DFT results

Calculations on Ta2Al4C5 [R-3m] with linear response in PBEsol, with spin-orbit coupling yield an electron-phonon coupling λ, with spin-orbit coupling of 0.62. With linear response in PBEsol, with spin-orbit coupling, we obtain for LaAuTl2 [I4/mmm] an electron-phonon coupling λ, with spin-orbit coupling of 1.21. With linear response in PBEsol, with spin-orbit coupling, we obtain for Ta3Sn [Pm-3n] an electron-phonon coupling λ, with spin-orbit coupling of 2.13. With linear response in PBEsol, with spin-orbit coupling, we obtain for anti-ThCr2Si2-type La2BiO2 an electron-phonon coupling λ, with spin-orbit coupling of 0.47.